DFT results

Zr, thin (10$\bar{1}$1)-oriented layer, ≈10-Å-thick layer
functional: r2SCAN
density of states within about 0.2 eV of the Fermi energy: 1.424 states/eV per atom